## trigonal Al2CaSi2 (space group No. 164)
DFT (r2SCAN) results
mean linear thermal expansion (100 K): 5.2 ppm/K
mean linear thermal expansion (200 K): 9.3 ppm/K
mean linear thermal expansion (300 K): 10.8 ppm/K
mean linear thermal expansion (400 K): 11.3 ppm/K
mean linear thermal expansion (500 K): 11.6 ppm/K
mean linear thermal expansion (700 K): 11.9 ppm/K

## Ba2MgC6O6N6 (space group R-3)
DFT (r2SCAN) results
rms displacement along one axis at 0 K (Ba): 0.038 Å
rms displacement along one axis at 0 K (Mg): 0.053 Å
rms displacement along one axis at 0 K (C): 0.051 Å
rms displacement along one axis at 0 K (O): 0.058 Å
rms displacement along one axis at 0 K (N): 0.057 Å

## RhTeCl (space group C2/m)
HSE06 + SOC results
undoped Seebeck coefficient (900 K): -511 μV/K

## rhombohedral MoNa3O3F3 (space group No. 146), at a temperature of 300 K
DFT (r2SCAN) results
frequency below which heat is carried in 100 nm grains (50%): 62 cm-1
frequency below which heat is carried in 100 nm grains (90%): 205 cm-1

## Sr2CaP4 (space group Fdd2), at 600 K
r²SCAN+rVV10 results
lattice thermal conductivity within one 100 nm grain (a): 0.97 W/(m K)
lattice thermal conductivity within one 100 nm grain (b): 0.78 W/(m K)
lattice thermal conductivity within one 100 nm grain (c): 0.99 W/(m K)

## KBPO4F (space group Cc)
DFT (r2SCAN) results
electron Frohlich coupling: 3.19
electron polaron binding: 198 meV
electron polaron mass: 1.1 m_e
mean longitudinal polar phonon: 59 meV

## Ba5Ta4O15 (space group P-3m1), electrons
HSE06 + SOC results
highest power factor over relaxation time (with a coefficient of at least 100 microvolt per K, 300 K): 4.2 ×10¹⁰ W/(m K² s)

## monoclinic Sn4Ca3SrO12 (space group No. 6)
DFT (r2SCAN) results
switching barrier upper bound: 53.2 meV/atom
polar well depth upper bound: 53.2 meV/atom
ideal switching field upper bound: 481 MV/cm
non-polar reference's energy above the crystal: 53.2 meV/atom

## elpasolite BiNaCs2Cl6
hybrid DFT (HSE06) results
electronic permittivity: 2.93
refractive index: 1.71
birefringence: 0.000
reflectance below the gap: 0.069
electronic polarisability: 29.2 Å³ per formula unit

## orthorhombic CrY2SbO7 (space group No. 74)
r²SCAN+U and HSE06 results
strongest infrared line: 413 cm-1
strongest infrared line's intensity: 1672 km/mol
total infrared intensity: 9066 km/mol
highest polar longitudinal frequency: 784 cm-1

## orthorhombic BaF3 (space group No. 59)
DFT (r2SCAN) results
highest phonon frequency: 452 cm-1
highest longitudinal phonon frequency at gamma: 452 cm-1
mean phonon frequency: 180 cm-1
Debye temperature of the mean phonon frequency: 345 K
widest phonon gap: 105 cm-1
zero point energy: 33.4 meV/atom

## tetragonal ZnBeSi2As4 (space group No. 82), conduction electrons
HSE06 + SOC results
Seebeck coefficient at 600 K (doping 1e+18 per cm³): -592 μV/K
Seebeck coefficient at 600 K (doping 1e+19 per cm³): -395 μV/K
Seebeck coefficient at 600 K (doping 1e+20 per cm³): -207 μV/K
Seebeck coefficient at 600 K (doping 1e+21 per cm³): -74 μV/K

## Sr2LaMoO6 (space group P21/c)
r²SCAN+U results
mean on site force constant (Sr): 105 N/m
mean on site force constant (La): 210 N/m
mean on site force constant (Mo): 440 N/m
mean on site force constant (O): 148 N/m

## rhombohedral Nb3TiO6 (space group No. 148), O 1s
r²SCAN+U results
binding energy from the valence band top: 530.33 eV

## triclinic SrZnFeP2O8 (space group No. 2)
r²SCAN+U and HSE06 results
highest polar longitudinal frequency: 1183 cm-1

## beta-MnO2 (space group No. 136)
r²SCAN+U and HSE06 results
electronic permittivity: 8.50
ionic permittivity: 13.4
refractive index: 2.92
birefringence: 0.203
reflectance below the gap: 0.239
electronic polarisability: 4.73 Å³ per formula unit
experiment: refractive index 2.4 (pyrolusite, at 589 nm)